Calculated properties

Task: estimate the r²SCAN result for Mn at the coincidence interface of Mo(110) with Ti(0001) (one solute atom per 1.05 nm², matched at 15:14 surface cells, rotated by 0.4°, Ti strained by 1.4% and -0.6%) (remark: not checked against measurements; an idealized interface, with no sites tried inside the Ti; the partner has distorted; the host has moments that may be an artifact).
Answer: free-surface segregation energy in molybdenum, solute on the Mo fracture surface, referenced to a bulk substitutional site (negative if bound) -0.62 eV

Q: What does PBEsol ΔSCF on r²SCAN+rVV10 geometries give for a C atom (in C4H12NSi; bonded to 3 H and C; one of 2 alike) of the adsorbed product of the step SiH2(NEt2)2 → SiH2(NEt2)* + NEt2* on clean TiN(100) (surface coverage 0.86 nm⁻²) (remark: its lab check passed, but had no case like this; the program warned about the relaxation's electronic state; the product may have lower forms; the hole is probably overscreened in this small cell)?
A: The C 1s binding energy (referenced to the Fermi level, calibrated to one measured line) is 286.05 eV.

Task: estimate the r²SCAN+rVV10 result for the etch step (*N)(*O)2SiF + H2O(g) → (*N)(*O)SiF(OH) + *OH (H2O breaking the Si-O back bond) on amorphous Si2N2O with 1.7 NH2, 3.4 OH and 3.4 NH per nm² (at the Si that starts bonded to F at 1.59, O at 1.62, O at 1.62 and N at 1.70 Å, whose 1.62 Å bond breaks, 1.18 nm² cell) (remark: its edge-sharing tetrahedra may be unusually reactive; one patch of a glass that a learned potential made; one site of one small amorphous model; the surface is metastable, as it has a lower form).
Answer: Δμ⊥ per cell (initial surface → adsorbed products, outward positive) -0.08 e Å

Q: What does rev-vdW-DF2 give for SiH3N(CH3)2 adsorbed on Si-terminated C54-TiSi2(111) precovered with 4.4 CH3CH(CH3)O per nm² (1.36 nm² cell) (remark: the surface itself rearranges; the layer rearranges into a lower form than its reference; an adsorbed state may be short-lived; it may split as it lands; the search may have missed a lower arrangement of the layer)?
A: The Bader net charge Q_ads is 0.01 e, the work function shift upon adsorption is -0.04 eV and the harmonic ν_max of the adsorbate is 3001 1/cm.

Task: estimate the RPBE//rev-vdW-DF2 result for the surface reaction SiClF_ads → SiF_ads + Cl_ads on CoSi2(110), Co/Si termination (remark: not checked against measurements).
Answer: reaction energy with each species adsorbed separately -0.34 eV

Q: What does LDA on r²SCAN+rVV10 geometries give for a hexagonal wurtzite Al0.75Y0.25N(0001) slab between the N-terminated (111) surfaces of two ZrN electrodes shorted together (film thickness 8 cation layers, ordered zigzag chains of the minor cation, B1-ZrN constrained to the film's in-plane lattice, one domain) (remark: the same calculation in HSE06 missed its lab check; an electrode reconstructed; an interface reacted)?
A: The Φn (P pointing away from the interface) is 2.48 eV, the EC − EF at the interface that the polarisation points towards is 1.73 eV, the φBp at the interface where P points from the electrode into the film is 0.34 eV and the φBp at the interface where P points from the film into the electrode is 1.09 eV.

Q: What does r²SCAN give for (111) cleavage through a layer of substitutional Pb on Rh sites in elemental rhodium (Fm-3m, No. 225) (4.0 Pb atoms/nm² (1 per 4 primitive surface cells), charge-neutral supercell, cleaved between atomic layers 2.19 Å apart) (remark: not checked against measurements; r2SCAN probably overstates the clean faces' magnetism)?
A: The change in rigid work of separation per Pb atom relative to the pure crystal is -1.51 eV, the theoretical cohesive strength for rigid-block separation is 27.2 GPa and the relative change in peak traction with respect to the pure crystal is -21.3 %.

Task: estimate the ωB97X-D3(BJ) result for the reactant complex of the gas-phase protolysis Pt(CH3)(NH2)2Cp + NH3 → Pt(NH2)3Cp + CH4 (S = 0).
Answer: hydrogen–carbon distance for the bond that the reaction forms 2.77 Å and bond order (Mayer) of the H–C bond formed on going from reactants to products 0.00

Task: estimate the PBEsol result for randomly placed interstitial N atoms in TiAl (P4/mmm) (5.9 per 100 lattice sites).
Answer: typical N–N NN distance 3.12 Å, typical nearest-neighbor distance from N to Al 2.00 Å, typical nearest-neighbor distance from N to Ti 2.03 Å, typical Al–Al NN distance 2.80 Å, typical nearest-neighbor distance from Al to Ti 2.79 Å and typical Ti–Ti NN distance 2.80 Å

Q: What does harmonic transition-state theory on optB88-vdW//rev-vdW-DF2 give for the surface reaction CH3C(CH)CH3_ads → CH3C(C)CH3_ads + H_ads on RuAl(110), Al/Ru termination (remark: the same calculation in rev-vdW-DF2 missed its lab check on barriers)?
A: The lg(k_fwd/s⁻¹) at 200 °C is 11.2, the lg(k_fwd/s⁻¹) at 300 °C is 11.7, the lg(k_fwd/s⁻¹) at 400 °C is 12.0 and the log10 kb (s⁻¹ per site, unit coverages) at 300 °C is 5.7.

Task: estimate the optB88-vdW//rev-vdW-DF2 result for the reaction AlHCl2* → AlCl2* + H* on Al/Cu-terminated η2-CuAl(001) (axes b < c < a) (remark: the same calculation in rev-vdW-DF2 missed its lab check).
Answer: activation energy from the adsorbed reactant 0.83 eV and transition-state level on the energy profile, with the gas-phase reactant as zero -1.33 eV

Q: What does r²SCAN+rVV10 give for the reaction La-O-H* + Ti(OMe)4 → La-O-Ti(OMe)3* + MeOH (next cycle's ligand exchange; following O-H* + LaCp3 → O-La(C5H5)2* + CpH and then O-La(C5H5)2* + H2O → O-La(C5H5)(OH)* + CpH and then O-La(C5H5)(OH)* + H2O → O-La(OH)2* + CpH; the grafted La is bonded to two O and two OH of the surface) on SiO2(101) (α-cristobalite, 4.9 single silanols/nm²) (periodic cell with a 1.63 nm² cross section) (remark: the starting surface has a lower form)?
A: The top of the slab's occupied states referenced to vacuum before the step is -7.07 eV, the lowest unoccupied orbital energy of the unreacted slab on the vacuum scale is -1.37 eV and the Δμz per cell at the TS relative to the surface before reaction (z along the outward normal) is 0.28 e Å.

Q: What does DD-PBE0 on HSE06 geometries give for a Sb atom occupying a Hf lattice site (SbHf) in ordered Hf0.5Zr0.5O2 (Pc, No. 7) (polar orthorhombic phase, Hf and Zr in alternate (001) planes, charge 0, spin 1/2, about C1 symmetry, nucleus: Sb with 6 O at 2.02 to 2.33 Å, part of the defect and with the most spin) (remark: this charge is never the stable one)?
A: The e²qQ/h for ¹²¹Sb is -82.8 MHz and the spin density integrated over the atom's Voronoi cell is 0.331 electrons.

Task: estimate the RPBE//rev-vdW-DF2 result for the reaction Ni(CH2CHCH2)(Cp)* → Ni(cyclo[CCHCHCHCH])(CH2CHCH2)* + H* on Ni-terminated δ-Ni2Si(100) (axes b < a < c) precovered with 5.7 CH3 per nm² (simulation cell of 1.05 nm² in the surface plane) (remark: the layer rearranges into a higher form than its reference, and a lower one may exist; the barrier may be too low, as DFT didn't follow the whole path; any barrier to entering the layer is left out).
Answer: transition-state level on the energy profile, with the gas-phase reactant as zero 1.51 eV

Q: What does HSE06 (partly with r²SCAN force constants) + T-matrix and Boltzmann transport give for a S atom occupying an O lattice site (SO) in α-aluminum(III) oxide (R-3c, No. 167) (charge state +4, off-site S (interstitial–vacancy-like), free-carrier scattering neglected, directionally averaged) (remark: the same calculation in r2SCAN missed its lab check on dopants that give free carriers; the defect's scattering is probably a little low)?
A: The phonon thermal conductivity at room temperature and a defect density of 1 × 10¹⁷ cm⁻³ is 37.3 W/m·K, the lattice thermal conductivity at room temperature for a defect concentration of 1 × 10¹⁸ cm⁻³ is 37.0 W/m·K, the phonon contribution to the thermal conductivity at room temperature with 1 × 10¹⁹ defects per cm³ is 34.5 W/m·K, the lattice thermal conductivity κL (300 K, 1e20 defects/cm³) is 23.1 W/m·K and the lattice thermal conductivity (LTC) with 1 × 10^21 defects/cm^3 at room temperature is 9.63 W/m·K.

Task: estimate the LDA result for wz-AlN:Mg,Hf with 8.33% Mg and 8.33% Hf as percentages of all cation sites ((0001) film, +1% biaxial strain, one Al40Mg4Hf4N48 SQS, lowest-barrier unconstrained switching path found, 48 f.u.) (remark: not checked against measurements).
Answer: energy barrier to polarisation reversal, ΔEb 76.1 meV per formula unit

Task: estimate the rev-vdW-DF2 result for H2O2 on the bare platinum (111) surface (undissociated, 0.94 molecules/nm²) (remark: at best metastable, as a reacted form is lower in r2SCAN+rVV10).
Answer: shortest adsorbate–surface O–Pt distance 2.33 Å

Task: estimate the PBEsol result for Zn at the coincidence-site interface joining Mo(110) to TiN(001) (0.84 nm² of interface per solute atom, surface cell ratio 12:10, relative rotation 26.2°, residual TiN strain -1.9% / -4.1%) (remark: the same calculation in r2SCAN missed its lab check; an idealized interface, with no sites tried inside the TiN; the fracture surfaces are metastable).
Answer: Rice-Wang change in cleavage work per impurity atom (negative when embrittling), impurity left on the TiN side of the cleaved interface 1.55 eV

Task: estimate the rev-vdW-DF2 result for an ordered monolayer of the alcohol C10H5F17O (R-OH → RO* + H*, R = 1H,1H,2H,2H-perfluorodecyl, H* on a surface anion) on bare rutile GeO2(110) (2.8 molecules per nm², 1 per cell) (remark: not checked against measurements; sensitive to the slab's thickness).
Answer: monolayer formation energy per molecule from the uncoated substrate and the vapor (negative values favorable) -2.11 eV and reaction energy per unit area relative to the uncoated surface and gas-phase molecules (negative = favorable) -5.9 eV/nm²

Q: What does r²SCAN-D4/SMD//B3LYP-D4 give for B–O bond cleavage in B(OH)F-OSi(OH)3 (a borosilicate glass cluster model) by H2PO4⁻ in aqueous solution (1 M etchant, 3 more waters treated explicitly, associative channel) (remark: this method missed its lab check; no saddle was found, so a constrained structure stands in for it)?
A: The ΔG of TS1 for B-O bond formation at 25 °C with respect to the separate reactants is 4.1 kJ/mol.

Task: estimate the HISS result for a Ti atom occupying a Zr lattice site (TiZr) in m-zirconium(IV) oxide (spin state with total moment 0 μB for defect charge 0 and 1 μB for defect charge -1) (remark: such values missed their lab check).
Answer: E(q = 0, Req of q = -1) − E(q = 0, Req of q = 0) 1.12 eV, Huang–Rhys factor for lattice relaxation after the charge-state change -1 → 0, evaluated in charge state 0 18, energy of the effective phonon mode at charge 0, 1D configuration coordinate for the 0/-1 transition 57 meV, E(q = -1, Req of q = 0) − E(q = -1, Req of q = -1) 1.20 eV, Huang–Rhys factor for lattice relaxation after the charge-state change 0 → -1, evaluated in charge state -1 20 and energy of the effective phonon mode at charge -1, 1D configuration coordinate for the 0/-1 transition 54 meV

Q: What does ωB97X-D3(BJ) give for gaseous RuH3(O)F (remark: a species has a lower, rearranged form)?
A: The molecular dipole moment is 2.28 D.

Task: estimate the transition-state theory on HSE06-D3(BJ)//r²SCAN+rVV10 result for the reaction CH3(g) + H* → CH4(g) (abstraction by a radical) at a surface Si atom on H:Si(001)-2×1 (periodic cell with a 2.36 nm² cross section) (remark: r2SCAN+rVV10 missed its lab check on barriers).
Answer: base-10 logarithm of the forward reaction rate (s⁻¹ per vacant site) for the gaseous reactant at 1 Torr and 400 °C 4.6, base-10 logarithm of the forward reaction rate (s⁻¹ per vacant site) for the gaseous reactant at 1 Torr and 600 °C 4.7, base-10 logarithm of the forward reaction rate (s⁻¹ per vacant site) for the gaseous reactant at 1 Torr and 800 °C 4.8 and base-10 logarithm of the forward reaction rate (s⁻¹ per vacant site) for the gaseous reactant at 1 Torr and 1000 °C 4.9

Q: What does r²SCAN give for an excess Ga atom in non-crystalline NbN (initial guess: largest voids, structure relaxed, mean across sites) (remark: a learned potential made the glass)?
A: The atoms-in-molecules (AIM) charge on Ga in its relaxed site is 0.04 e, the Ga Bader volume at the local minimum is 16.0 Å3, the Ga magnetic moment at the energy minimum is 0 μB and the first-neighbour distance of the Ga atom at its local energy minimum is 2.11 Å.

Q: What does RPBE at r²SCAN's lattice give for a Mg atom occupying a Ga lattice site complexed with a Si atom occupying a Ga lattice site (MgGa–SiGa) in gallium monophosphide (charge 0, Cs symmetry, local vibrational mode: the highest of 4 found about its light atoms, mainly a stretch of P-Si)?
A: The vibrational wavenumber in the harmonic approximation using a cell with 64 sites and a single k point is 479 1/cm.

Q: What does HSE06 give for an Al atom occupying a Si lattice site complexed with a P atom occupying a Si lattice site (AlSi–PSi) in zircon-type hafnium(IV) silicate (charge +1, spin 1/2, about Cs symmetry, nucleus: O with 1 Si at 1.63 Å and 2 Hf at 2.12 to 2.27 Å, 2.81 Å from the atom with the most spin, mean of 2 alike)?
A: The ¹⁷O isotropic hyperfine coupling constant is -2.63 MHz, the axial component of the ¹⁷O hyperfine tensor, (A∥ − A_iso)/2 is -3.17 MHz, the nuclear quadrupole coupling constant of ¹⁷O is -2.67 MHz, the electric field gradient asymmetry parameter is 0.82, the spin density integrated over the atom's Voronoi cell is 0.015 electrons and the p contribution to the site's PAW-sphere spin magnetisation is 0.015 electrons.

Q: What does PBE0-D3(BJ)/SMD//B3LYP-D4 give for aqueous-phase In–O bond scission by HF + H3O⁺ in the In2O3 model cluster In(OH)F(H2O)-OIn(OH)2(H2O) (route starting with metal binding of the new group, in 1 M pre-associated etchant with 3 extra explicit solvent waters) (remark: this method missed its lab check; includes the metal's uptake of water; the metal may hold too few waters; forms with a further bridge, which can be much lower, were left out)?
A: The ΔG(separated reactants → reactant complex) at 25 °C is -114.5 kJ/mol and the ΔG of TS1 for In-F bond formation at 25 °C with respect to the separate reactants is -90.5 kJ/mol.

Q: What does PBEsol ΔSCF on r²SCAN+rVV10 geometries give for a surface O atom (bonded to H and In, and to Pt of the adsorbate; level with the adsorbate-free surface's top heavy atom) beside intact adsorbed Pt(MeCp)Me3 on a-InGaZnO4 functionalized with OH at 6.9 groups/nm² (surface coverage 0.86 nm⁻²) (remark: its lab check passed, but had no case like this; one small patch, and a learned potential made the glass; the surface is metastable, as it has a lower form; partly dissociated, with a bond stretched by over 18%; a bond of the surface opens)?
A: The EB(O 1s) (adsorbate-free surface E_vac = 0, calibrated to one experimental line) is 535.87 eV and the EB(O 1s) − EB(substrate O 1s) is 1.23 eV.

Task: estimate the B2GP-PLYP-D3(BJ)//ωB97X-D3(BJ) result for the gas-phase dissociative electron attachment e⁻ + Mg(EtCp)(NH2) → Mg(NH2)⁻ + EtCp (remark: not checked against measurements).
Answer: 0 K thermochemical threshold energy 2.55 eV

Q: What does HSE06 ΔSCF on r²SCAN geometries give for a Zn atom (neighbours O at 1.94, 1.98 and 2.03 Å; H at 1.64 Å; nearest metal Zn at 2.87 Å; 1.64 Å from the defect) at an O vacancy holding one H (charge +1; as H on metal; the missing O was bonded to 1 In and 2 Zn; nearest metals Zn at 1.9 Å, Zn at 2.0 Å, In at 2.3 Å, Zn at 2.8 Å and Zn at 3.1 Å) in amorphous In-Ga-Zn oxide (In:Ga:Zn = 5:1:6) (remark: not checked against measurements; a learned potential made the glass; includes a lasting rearrangement of the glass; without the cell's charged background, about 0.2 eV higher per unit of positive charge)?
A: The Zn 2p binding energy relative to the average for zinc in the defect-free film is 0.18 eV.

Q: What does PBEsol give for F at the Σ3(112)[1-10] symmetric tilt GB in fcc Ir (with 1.38 solute atoms per square nanometre) (remark: the same calculation in r2SCAN missed its lab check)?
A: The segregation energy at the most stable site, relative to the most stable site in bulk Ir (negative = bound) is -1.34 eV.

Q: What does PBE0-D3(BJ)/SMD//B3LYP-D4 give for the aqueous oxidation of the Ge-Ge bond of Ge(OGeH3)(GeH3)2-GeH3 (a cluster model of germanium under its native oxide) by HO2⁻ (3 extra explicit H2O, [etchant] = 1 M, multistep oxidation pathway) (remark: this method missed its lab check; no saddle was found, so a constrained structure stands in for it)?
A: The ΔG of TS1 for Ge-O bond formation at 25 °C with respect to the separate reactants is 26.0 kJ/mol.